transition-state theory on r2SCAN+rVV10 predicts that the reaction N-H* + N-SiH(NMe2)2* → (N)2SiH(NMe2)* + HNMe2 (later ligand exchange; following N-H* + SiH(NMe2)3 → N-SiH(NMe2)2* + HNMe2; the grafted Si is bonded to one NH of the surface) on β-Si$_3$N$_4$(0001) terminated with 6.0 NH$_2$ and 6.0 NH groups per nm² (1.50 nm² surface cell) (remark: this method missed its lab check on barriers; a lower path may exist; may be largely strain) has a log k (base 10, s⁻¹), 100 °C of -20.4, a log k (base 10, s⁻¹), 200 °C of -13.6, a log k (base 10, s⁻¹), 300 °C of -9.1 and a log k (base 10, s⁻¹), 400 °C of -6.0.
transition-state theory on RPBE//r2SCAN+rVV10 predicts that the reaction O-AlEt2* + NH2 → O-AlEt(CH2CH2)* + NH3 (hydrogen abstraction by a radical; following O-H* + AlEt3 → O-AlEt2* + C2H6; the grafted Al is bonded to one O and one OH of the surface) on α-cristobalite SiO$_2$(101) slab with 4.9 single Si–OH groups per square nanometer of surface (1.63 nm² supercell) (remark: not checked against measurements; depends by tenths of an eV on whether the radical is hydrogen-bonded; depends on whether the radical takes a hydrogen bond) has a log10(k$_f$/s⁻¹) at 300 °C starting from the adsorbed pre-reaction complex of 10.2 and a log10(k$_f$/s⁻¹) at 400 °C starting from the adsorbed pre-reaction complex of 10.4.
transition-state theory on r2SCAN+rVV10 gives the reaction BH2* → BH* + H* (decomposition of an adsorbed fragment; the group's H moves to a surface Si atom that is two bonds from its site) at two neighbouring top atoms (Si-BH2 and bare Si) on otherwise H-terminated 4H-SiC(0001) (0.98 nm² surface cell) (remark: this method missed its lab check on barriers) a log k (base 10, s⁻¹), 1100 °C of 10.4, a log k (base 10, s⁻¹), 1350 °C of 10.7 and a log k (base 10, s⁻¹), 1600 °C of 10.9.
transition-state theory on RPBE//r2SCAN+rVV10 gives the reaction H* + H* → H2(g) (recombinative desorption) at the two atoms of one dimer (Ge-H and Ge-H) on otherwise clean Si(001)-2×1, with its top two layers of Ge (2.36 nm² surface cell) (remark: r2SCAN+rVV10 missed its lab check on barriers; a higher saddle may lie on the way; other bonds change too; the surface rearranged as it relaxed) a log k (base 10, s⁻¹), 400 °C of 1.0, a log k (base 10, s⁻¹), 600 °C of 3.9, a log k (base 10, s⁻¹), 800 °C of 5.8 and a log k (base 10, s⁻¹), 1000 °C of 7.0.
transition-state theory on RPBE//r2SCAN+rVV10 gives the etch step *WF4 + *F → WF5(g) (the W is an adatom, and takes F from the terrace) on W(110) with 3.5×10¹⁴ F/cm² on its terrace (1.13 nm² surface cell) (remark: not checked against measurements; the products lie above the transition state; the reference surface isn't in its lowest form; the surface rearranged as it relaxed) a base-10 logarithm of the rate constant over the barrier, in s⁻¹, at 25 °C of -2.6, a base-10 logarithm of the rate constant over the barrier, in s⁻¹, at 250 °C of 3.5 and a base-10 logarithm of the rate constant over the barrier, in s⁻¹, at 600 °C of 6.8.
transition-state theory on ωB97M-V//r2SCAN+rVV10 gives the etch step *OH + *OH → *O + H2O(g) (H2O forming from OH and a neighbouring OH; once the site has reacted with 2 HF) on bare rutile TiO2(110) (1.15 nm² cell) (remark: not checked against measurements; sensitive to the slab's thickness; the initial surface may have a lower form; the products lie above the transition state) a base-10 logarithm of the rate constant over the barrier, in s⁻¹, at 25 °C of -12.0, a base-10 logarithm of the rate constant over the barrier, in s⁻¹, at 250 °C of -1.2 and a base-10 logarithm of the rate constant over the barrier, in s⁻¹, at 600 °C of 4.4.
transition-state theory on rev-vdW-DF2//r2SCAN+rVV10 predicts that the reaction O-H* + O-Zr(C5H5)(NMe2)2* → (O)2Zr(C5H5)(NMe2)* + HNMe2 (later ligand exchange; following O-H* + ZrCp(NMe2)3 → O-Zr(C5H5)(NMe2)2* + HNMe2; the grafted Zr is bonded to two O of the surface) on OH-covered a-InGaZnO$_4$ with 6.9 OH nm⁻² (1.16 nm² surface cell) (remark: r2SCAN+rVV10 missed its lab check on barriers; a higher saddle may lie on the way; may be largely strain; one patch of a glass that a learned potential made; the products lie above the transition state) has a log k (base 10, s⁻¹), 100 °C of 2.8, a log k (base 10, s⁻¹), 200 °C of 4.8, a log k (base 10, s⁻¹), 300 °C of 6.2 and a log k (base 10, s⁻¹), 400 °C of 7.1.
transition-state theory on HSE06-D3(BJ)//r2SCAN+rVV10 predicts that the reaction GaCH3(g) + H* → GaH(CH3)* (insertion in a surface bond) at a surface Si atom on hydrogen-terminated Si(001)-2×1 surface (2.36 nm² supercell) (remark: not checked against measurements) has a log10(k$_f$/s⁻¹) at 800 °C starting from the adsorbed pre-reaction complex of 7.5 and a log10(k$_f$/s⁻¹) at 1000 °C starting from the adsorbed pre-reaction complex of 8.2.
transition-state theory on RPBE//r2SCAN+rVV10 predicts that the reaction SiH2CH3* → SiH* + CH4(g) (elimination from an adsorbed fragment; the group's CH3 leaves with one of its own H atoms) at two bonded surface atoms (Ge-SiH2CH3 and Ge-H) on otherwise H-covered Ge(110) (1.36 nm² cell) (remark: not checked against measurements) has a common logarithm of the rate constant in s⁻¹ for going from the path's initial state over the barrier at 300 °C of -9.2, a common logarithm of the rate constant in s⁻¹ for going from the path's initial state over the barrier at 400 °C of -5.8 and a common logarithm of the rate constant in s⁻¹ for going from the path's initial state over the barrier at 500 °C of -3.3.
transition-state theory on r2SCAN+rVV10 gives the etch step *PtO + *O → PtO2(g) (the Pt is an adatom, and takes O from the terrace) on Pt(111) with 0.9×10¹⁴ O/cm² on its terrace (1.07 nm² surface cell) (remark: not checked against measurements; its electronic state is in doubt; the products lie above the transition state) a base-10 logarithm of the rate constant over the barrier, in s⁻¹, at 25 °C of 1.0, a base-10 logarithm of the rate constant over the barrier, in s⁻¹, at 250 °C of 6.4 and a base-10 logarithm of the rate constant over the barrier, in s⁻¹, at 600 °C of 9.2.
transition-state theory on r2SCAN+rVV10 predicts that the etch step *NbOF2 + *F → NbOF3(g) (the Nb is an adatom, and takes F from the terrace) on Nb(110) with 0.8 F per nm² on its terrace (1.23 nm² cell) (remark: not checked against measurements; its electronic state is in doubt; the products lie above the transition state; the saddle may be that of another motion) has a base-10 logarithm of the rate constant over the barrier, in s⁻¹, at 25 °C of 3.3, a base-10 logarithm of the rate constant over the barrier, in s⁻¹, at 250 °C of 7.4 and a base-10 logarithm of the rate constant over the barrier, in s⁻¹, at 600 °C of 9.6.
transition-state theory on HSE06-D3(BJ)//r2SCAN+rVV10 predicts that the ligand transfer O* + TiF4 → O-TiF3* + F*, which hands F to a top Hf atom (originally bonded to 6 O) on bare monoclinic HfO2(-111) (1.31 nm² cell) (remark: not checked against measurements; a higher saddle may lie on the way; the barrier may be largely the molecule's release from another site) has a log10 of the rate coefficient in s⁻¹ for crossing the activation barrier from the adsorbed state, 150 °C of 10.5, a log10 of the rate coefficient in s⁻¹ for crossing the activation barrier from the adsorbed state, 250 °C of 11.2 and a log10 of the rate coefficient in s⁻¹ for crossing the activation barrier from the adsorbed state, 350 °C of 11.6.
transition-state theory on r2SCAN+rVV10 gives the reaction Si3H8(g) + H* → SiH3* + Si2H6(g) (exchange with a surface group; the molecule's Si atom gives one of its own H atoms to the leaving group, and takes the surface's) at a surface Si atom on H-covered Si0.75Ge0.25(001)-2×1, strained to the lattice of Si (−1.0%) (2.36 nm² cell) (remark: not checked against measurements; one random arrangement of the alloy) a lg(k/s⁻¹), adsorbed state → TS, at 800 °C of 4.2 and a lg(k/s⁻¹), adsorbed state → TS, at 1000 °C of 5.6.
transition-state theory on r2SCAN+rVV10 predicts that the reaction Sn (adatom) + Ga (top layer) → Sn (top layer) + Ga (adatom) (an adatom's exchange into the top layer) on GaSb(110) surface without adsorbates (1.58 nm² surface cell) (remark: not checked against measurements) has a log k (base 10, s⁻¹), 400 °C of 4.9, a log k (base 10, s⁻¹), 550 °C of 6.3 and a log k (base 10, s⁻¹), 700 °C of 7.3.
transition-state theory on RPBE//r2SCAN+rVV10 predicts that the reaction AlCl3(g) → AlCl2* + Cl* (dissociative adsorption; AlCl2 goes to the N atom and Cl to the Ga atom) at two bonded surface atoms (bare Ga and bare N) on clean (11$\bar{2}$0)-oriented GaN surface (1.14 nm² supercell) (remark: r2SCAN+rVV10 missed its lab check on barriers) has a log10(k$_f$/s⁻¹) at 700 °C starting from the adsorbed pre-reaction complex of 5.0, a log10(k$_f$/s⁻¹) at 900 °C starting from the adsorbed pre-reaction complex of 6.3 and a log10(k$_f$/s⁻¹) at 1100 °C starting from the adsorbed pre-reaction complex of 7.3.
transition-state theory on rev-vdW-DF2//r2SCAN+rVV10 predicts that the reaction O-H* + O-MoCl4* → (O)2MoCl3* + HCl (later ligand exchange; following O-H* + MoCl5 → O-MoCl4* + HCl; the grafted Mo is bonded to one O of the surface) on (0001)-oriented α-Al$_2$O$_3$ with a hydroxylated surface, 15.3 bridge-bonded OH per nm² (1.37 nm² surface cell) (remark: r2SCAN+rVV10 missed its lab check on barriers) has a log k (base 10, s⁻¹), 100 °C of 1.2, a log k (base 10, s⁻¹), 200 °C of 3.5, a log k (base 10, s⁻¹), 300 °C of 4.9 and a log k (base 10, s⁻¹), 400 °C of 5.9.
transition-state theory on RPBE//r2SCAN+rVV10 gives the ligand transfer F* + AlCl(CH3)2 → Cl* + AlF(CH3)2, which hands Cl to a top Zr atom (originally bonded to 6 F) on β-ZrF4(100) (1.54 nm² cell) (remark: r2SCAN+rVV10 missed its lab check on barriers; a higher saddle may lie on the way; a lower path may exist; the products lie above the transition state) a log10 of the rate coefficient in s⁻¹ for crossing the activation barrier from the adsorbed state, 150 °C of 10.1, a log10 of the rate coefficient in s⁻¹ for crossing the activation barrier from the adsorbed state, 250 °C of 10.6 and a log10 of the rate coefficient in s⁻¹ for crossing the activation barrier from the adsorbed state, 350 °C of 10.9.
transition-state theory on rev-vdW-DF2//r2SCAN+rVV10 gives the reaction Bi (adatom) + As (top layer) → Bi (top layer) + As (adatom) (an adatom's exchange into the top layer) on clean As-terminated Si(001)-(2×1) (2.36 nm² surface cell) (remark: not checked against measurements) a log k (base 10, s⁻¹), 400 °C of 2.3, a log k (base 10, s⁻¹), 600 °C of 4.8, a log k (base 10, s⁻¹), 800 °C of 6.3 and a log k (base 10, s⁻¹), 1000 °C of 7.4.
transition-state theory on rev-vdW-DF2//r2SCAN+rVV10 gives the reaction PH2* → PH* + H* (decomposition of an adsorbed fragment; the group's H moves to a surface Ge atom that is three or more bonds from its site, and its P atom bonds to a surface Sn atom that is bonded to its site) at the two atoms of one dimer (Ge-PH2 and Sn-H) on otherwise clean Ge(001)-2×1 (2.56 nm² cell) (remark: r2SCAN+rVV10 missed its lab check on barriers) a log k (base 10, s⁻¹), 300 °C of -5.4, a log k (base 10, s⁻¹), 400 °C of -2.7 and a log k (base 10, s⁻¹), 500 °C of -0.7.
transition-state theory on r2SCAN+rVV10 gives the reaction O-H* + HfCl4 → O-HfCl3* + HCl (first ligand exchange) on hydroxylated MgO(111) with 13.1 bridging OH per nm² (0.91 nm² surface cell) (remark: this method missed its lab check on barriers) a lg(k/s⁻¹), adsorbed state → TS, at 100 °C of 8.1, a lg(k/s⁻¹), adsorbed state → TS, at 200 °C of 9.2, a lg(k/s⁻¹), adsorbed state → TS, at 300 °C of 9.9 and a lg(k/s⁻¹), adsorbed state → TS, at 400 °C of 10.4.
transition-state theory on r2SCAN+rVV10 predicts that the reaction O-H* + O-GaMe2* → (O)2GaMe* + CH4 (later ligand exchange; following O-H* + GaMe3 → O-GaMe2* + CH4; the grafted Ga is bonded to one O and one OH of the surface) on hydroxyl-terminated β-Ga$_2$O$_3$(010), 5.8 terminal OH and 5.8 bridging OH per nm² (1.37 nm² surface cell) (remark: this method missed its lab check on barriers) has a log k (base 10, s⁻¹), 100 °C of 4.6, a log k (base 10, s⁻¹), 200 °C of 6.5, a log k (base 10, s⁻¹), 300 °C of 7.8 and a log k (base 10, s⁻¹), 400 °C of 8.7.
transition-state theory on rev-vdW-DF2//r2SCAN+rVV10 predicts that the etch step *RhBr + *Br → RhBr2(g) (the Rh is an adatom, and takes Br from the terrace) on Rh(111) with 4.0×10¹⁴ Br/cm² on its terrace (0.99 nm² surface cell) (remark: not checked against measurements; a higher saddle may lie on the way; another form of the site takes a further ligand with no barrier; its electronic state is in doubt; r2SCAN+rVV10's magnetism here may be an artefact; the products lie above the transition state) has a base-10 logarithm of the rate constant over the barrier, in s⁻¹, at 25 °C of 10.3, a base-10 logarithm of the rate constant over the barrier, in s⁻¹, at 250 °C of 11.2 and a base-10 logarithm of the rate constant over the barrier, in s⁻¹, at 600 °C of 11.6.